rMS-RPBEl run on monoclinic FeNi3Pd2Pt2 (space group P2/m) finished: electronic density of states near the Fermi level (within about 0.4 eV) = 0.789 states/eV per atom, spin polarisation near the Fermi level = -52.81 %, largest local magnetic moment (spin contribution) = 3.231 μ_B
r2SCAN run on monoclinic Ag2GeSe8SiSn2 (space group C2) finished: electronic density of states near the Fermi level (within about 0.4 eV) = 0.362 states/eV per atom, highest zone-center phonon frequency of the computed cell = 415.9 1/cm
EAM (force field) run on monoclinic Cu2PtTi (space group P2_1/m) finished: Voigt–Reuss–Hill shear modulus = 33.57 GPa, VRH Young's modulus = 93.22 GPa, isotropic Poisson ratio (VRH) = 0.389, speed of sound (longitudinal, polycrystalline) = 4.034 km/s, speed of sound (shear waves, polycrystal) = 1.722 km/s, elastic-constant Debye temperature TD = 242.9 K
PBEsol run on tetragonal Ni9Si2Zn (space group P4/mmm), neutral antisite Zn on the Si sublattice (Zn_Si), 48 atoms per supercell finished: electronic density of states near the Fermi level (within about 0.4 eV) = 0.968 states/eV per atom, spin polarisation near the Fermi level = -21.33 %, total spin magnetic moment of the cell = 7.405 μ_B, largest local magnetic moment (spin contribution) = 0.324 μ_B
r2SCAN+D4 run on monoclinic In5N2P3(010) surface (space group Cm), 3.9 Å thick film finished: E_vac − E_VBM = 5.6 eV
r2SCAN run on tetragonal ScSnSr(100) surface (space group P4/nmm), 11.9 Å thick film finished: surface energy = 0.9 J/m2
PBEsol run on monoclinic Cd5STe4 (space group Cm) finished: computed largest spacing between adjacent energy levels near the Fermi level = 0.256 eV, computed energy separation between the highest filled and lowest empty states = 0.256 eV
HSE06 run on trigonal Mo3N5TaW (space group P3m1), neutral antisite Ta on the W sublattice (Ta_W), 40-site supercell, all Δμ = 0 relative to the elemental phases (remark: doubtful: it includes the strain energy of another functional's geometry) finished: ΔEf = -2.7 eV
SevenNet-0 (machine-learned potential) run on monoclinic Cu3Pd4Sn2 (space group C2/m), neutral vacant Sn site (Va_Sn), 36-site supercell, all Δμ = 0 relative to the elemental phases finished: ΔEf = 2.0 eV
r2SCAN run on monoclinic C8HfTa3V4 (space group Pm), vanadium-site W (W_V) (site 2 of 4), site fraction 1/8 finished: lattice constant a = 5.357 Å, b lattice parameter = 3.084 Å, length of lattice vector c = 10.15 Å, mean dopant–neighbour distance over the 6 closest atoms = 2.167 Å, relative change in volume per atom = 0.865 %
N12 run on tetragonal Ca2Ni11PdTa2 (space group I4/mmm) finished: E_form = -0.1 eV/atom
r2SCAN+rVV10 run on ZnV2O4 (space group P3m1), neutral O interstitial, 42-atom cell finished: electronic density of states near the Fermi level (within about 0.4 eV) = 0.299 states/eV per atom, spin polarisation near the Fermi level = 78.46 %, total spin magnetic moment of the cell = 20.69 μ_B, largest local magnetic moment (spin contribution) = 1.899 μ_B